Calculated properties

[DFT (r2SCAN)] YCuGa in Pnma: density = 6.54 g/cm³, energy above competing phases = -37 meV/atom, cohesive energy = 4.20 eV/atom, states at Fermi level = 0.51 per eV per atom
[r²SCAN+U] BaMoO₃ in P4/mbm: density = 6.85 g/cm³, energy above competing phases = 7 meV/atom; vs lab value: BaMoO3 (perovskite type, Pm-3m): density 7.079 g/cm³ (X-ray cell volume)
[DFT (r2SCAN)] Sm₂Pt₂Hg in P4/mbm: density = 12.98 g/cm³, energy above competing phases = -7 meV/atom, states at Fermi level = 0.72 per eV per atom
[DFT (r2SCAN)] KFe(OH)F₃ in Pnma: density = 3.06 g/cm³, energy above competing phases = 37 meV/atom, cohesive energy = 4.21 eV/atom
[DFT (r2SCAN)] CeNi₂Si₂ in I4/mmm: density = 6.78 g/cm³, cohesive energy = 5.33 eV/atom, states at Fermi level = 0.741 per eV per atom
[DFT (r2SCAN)] La₂MgPd₂ in P4/mbm: density = 6.83 g/cm³, energy above competing phases = -4 meV/atom, cohesive energy = 4.29 eV/atom, states at Fermi level = 0.66 per eV per atom
[r²SCAN+U] LiVCl₃ in P3̄1m: density = 2.68 g/cm³, energy above competing phases = 33 meV/atom
[DFT (r2SCAN)] Zr4RuRh in I422: density = 7.81 g/cm³, energy above competing phases = 47 meV/atom, cohesive energy = 6.24 eV/atom, states at Fermi level = 0.89 per eV per atom